Computed values

Crystal; Symmetry; Method; Remark; Formation energy referenced to the P1 phases of Rb2Na2ZrS3Se and K2Na2ZrS3Se [meV per atom]
KNa2RbS3SeZr; Cm; r2SCAN; doubtful: the cell and its end members may not have kept one structure; -1.298